DFT results

Crystal	Symmetry	Theory	Result
ordered Sr₀.₅Ca₀.₅Ga	#63	r²SCAN	plasma frequency 2.74 eV; rms Fermi velocity 2.97 ×10⁵ m/s; resistivity times mean free path 21.2 ×10⁻¹⁶ Ω m²; lowest plasma frequency 1.71 eV; highest plasma frequency 3.33 eV; resistivity times mean free path along best axis 13.6 ×10⁻¹⁶ Ω m²
NaMn2CrCl8	P2/m	r²SCAN+U	nearest neighbours (Cr–Cl) 2.36 Å; nearest neighbours (Mn–Cl) 2.48 Å; nearest neighbours (Na–Cl) 2.65 Å